DFT results

compound & symmetry & case & theory & remark & result \\
\hline
8H-SiC & - & Ti_Si center, site 2b at 1/3 2/3 0.38, in the growth that favours it most & r2SCAN with HSE06 band edges & - & formation energy with Fermi level at valence band top (charge 0) 2.34 eV; formation energy with Fermi level at valence band top (charge -1) 5.32 eV \\
CaZrSi2O7 & C2 & P on Si's site, in the growth that favours it most & r2SCAN with HSE06 band edges & - & formation energy with Fermi level at valence band top (charge +1) -3.35 eV; formation energy with Fermi level at valence band top (charge 0) 1.80 eV; formation energy with Fermi level at valence band top (charge -1) 7.58 eV; formation energy with Fermi level at valence band top (charge -2) 13.83 eV; formation energy with Fermi level at valence band top (charge -3) 20.28 eV \\
α-HgS & - & P_S center, in the growth that favours it most & r2SCAN+rVV10 with HSE06 band edges & - & formation energy with Fermi level at valence band top (charge +3) -0.43 eV; formation energy with Fermi level at valence band top (charge +2) -0.09 eV; formation energy with Fermi level at valence band top (charge +1) 0.38 eV; formation energy with Fermi level at valence band top (charge 0) 1.13 eV; formation energy with Fermi level at valence band top (charge -1) 1.98 eV \\
Ba2GeAs2 & P2_1/c & N_As center, site 4e at 0.24 0.6 0.66, in the growth that favours it most & r2SCAN+rVV10 with HSE06 band edges & - & formation energy with Fermi level at valence band top (charge +1) 2.52 eV; formation energy with Fermi level at valence band top (charge 0) 1.52 eV; formation energy with Fermi level at valence band top (charge -1) 2.61 eV; formation energy with Fermi level at valence band top (charge -2) 3.53 eV \\
Al2SbAs & P-4m2 & interstitial H, in the growth that favours it most & r2SCAN+rVV10 with HSE06 band edges & - & formation energy with Fermi level at valence band top (charge +1) 1.32 eV; formation energy with Fermi level at valence band top (charge 0) 2.04 eV; formation energy with Fermi level at valence band top (charge -1) 2.44 eV \\
rhombohedral DyOF & - & C_O center, in the growth that favours it most & r2SCAN with HSE06 band edges & further charges may be stable & formation energy with Fermi level at valence band top (charge -2) 11.83 eV \\
ScOCl & Pmmn & Cl_O center, in the growth that favours it most & r2SCAN+rVV10 with HSE06 band edges & further charges may be stable & formation energy with Fermi level at valence band top (charge +1) -2.78 eV; formation energy with Fermi level at valence band top (charge 0) 1.52 eV; formation energy with Fermi level at valence band top (charge -1) 6.08 eV \\
M'-type YTaO4 & - & Ta_Y center, in the growth that favours it most & r2SCAN with HSE06 band edges & - & formation energy with Fermi level at valence band top (charge +2) -6.75 eV; formation energy with Fermi level at valence band top (charge +1) -2.75 eV; formation energy with Fermi level at valence band top (charge 0) 2.05 eV; formation energy with Fermi level at valence band top (charge -1) 6.99 eV; formation energy with Fermi level at valence band top (charge -2) 12.07 eV; formation energy with Fermi level at valence band top (charge -3) 17.61 eV \\
hafnium oxide HfO2 & Pca2_1 & Hf_i center, in the growth that favours it most & r2SCAN with HSE06 band edges & further charges may be stable & formation energy with Fermi level at valence band top (charge +4) -9.63 eV; formation energy with Fermi level at valence band top (charge +3) -6.05 eV; formation energy with Fermi level at valence band top (charge +2) -1.99 eV; formation energy with Fermi level at valence band top (charge +1) 2.00 eV; formation energy with Fermi level at valence band top (charge 0) 6.33 eV \\
LaSi2P6 & Cmc2_1 & S_P center, site 8b at 0.21 0.12 0.04, in the growth that favours it most & r2SCAN with HSE06 band edges & - & formation energy with Fermi level at valence band top (charge +1) 0.32 eV; formation energy with Fermi level at valence band top (charge -1) 2.85 eV \\
Cu2InAlTe4 & I-42m & Si on Al's site, in the growth that favours it most & r2SCAN+rVV10 with HSE06 band edges & - & formation energy with Fermi level at valence band top (charge +1) 0.05 eV; formation energy with Fermi level at valence band top (charge 0) 1.20 eV; formation energy with Fermi level at valence band top (charge -1) 2.36 eV; formation energy with Fermi level at valence band top (charge -2) 4.10 eV \\
Ca4GeP4 & P42/nmc & Ge on P's site, in the growth that favours it most & r2SCAN with HSE06 band edges & further charges may be stable & formation energy with Fermi level at valence band top (charge +3) 0.17 eV; formation energy with Fermi level at valence band top (charge +2) 0.95 eV; formation energy with Fermi level at valence band top (charge +1) 0.70 eV; formation energy with Fermi level at valence band top (charge 0) 1.00 eV; formation energy with Fermi level at valence band top (charge -1) 2.01 eV \\